Computed values

- LiVF3 (R3c): WC maximum local spin moment 2.578 Bohr magnetons
- LiI (lithium iodide) (Fm-3m), (1 1 0) slab, 4.2 Å slab: DFT-PBEsol E_vac − E_VBM 5.96 eV [observed: LiI (Fm-3m): ionisation energy 7.3 eV (photoemission threshold)]